Simulation summary

Q: What does r²SCAN+rVV10 give for the reaction Mo(PhEt)2 → C16H19Mo* + H* (by C-H scission; Mo(PhEt)2 = bis(ethylbenzene)molybdenum) on bare Mo(110) (1.12 nm² cell) (remark: crowded by its periodic images)?
A: The Bader charge of the reacting Mo atom at the transition state is 0.26 e, the Bader charge of the reacting C atom at the transition state is -0.38 e and the Bader charge of the reacting H atom at the transition state is -0.17 e.